At the hybrid DFT (HSE06) level, tetragonal Na₃O₄P shows a computed E_g (direct) of 5.80 eV. According to hybrid DFT (HSE06), F₇HfNi [P2₁2₁2₁, No. 19] has a computed E_g (direct) of 3.17 eV and a computed fundamental gap including spin–orbit effects of 3.17 eV. At the hybrid DFT (HSE06) level, CaNO₄SiTa [C2/c, No. 15] shows a computed E_g (direct) of 2.97 eV. At the hybrid DFT (HSE06) level, Cs₂Mo₃Re₃Sb₃Se₃ [P6̄, No. 174] shows a computed E_g (direct) of 0.91 eV.